Simulation summary

[LDA (VWN)] Ir2Sb2TeS (P21) (remark: doubtful: it includes the strain energy of another functional's geometry): energy relative to the composition-weighted average of IrSbTe and IrSbS in their P213 forms = 69.91 meV per atom